Crystal	Symmetry	System	Functional	Result
monoclinic MgCdZn4O6	C2/m	-	WC	computed smallest direct gap 1.071 eV
trigonal V3Mo2Cr4(10-10) slab	P-3m1	3.6 Å slab	r2SCAN	mean distance to the nearest neighbour 2.269 Å; distance between the film's outermost nuclei 2.210 Å; shortest distance between two atoms 2.145 Å